First-principles data

ZrTi5N6(131) surface in C2/m, monoclinic
functional: PET-MAD, on structures that it relaxed and DFT didn't
remark: on (131), with the saddle 0.36 eV below the gas
dissociative adsorption barrier of gas-phase H2O (MLIP, on MLIP-relaxed structures): 0.00 eV

CuPSe(011) surface in Pnma, orthorhombic
functional: RPBE
RPBE ΔE_ads(*O): 0.15 eV

Co3Pd5 in P4/mmm, tetragonal
functional: r2SCAN
total magnetic moment per atom: 0.94 μ_B/atom

LaBi5O9 in Cm, monoclinic
functional: r²SCAN+rVV10
formation energy from the elements: -1.70 eV per atom